r²SCAN+rVV10 predicts that the band of the rock of CH3 bonded to N (mixed with the bend of OH bonded to Si; antisymmetric N-C stretch of CH3 bonded to N; the 3rd highest in wavenumber of 3 such; one mode per cell) at the reacting site after the step O-H* + Mo(NMe2)4 → O-Mo(NMe2)3* + HNMe2 on hydroxylated (101) face of α-cristobalite SiO₂ with 4.9 OH nm⁻² present as single silanols (lateral cell size 1.6 nm²) (remark: such values missed their lab check in r2SCAN+rVV10; the product may have lower forms) has a vibrational frequency in the harmonic approximation of 1026 cm^-1.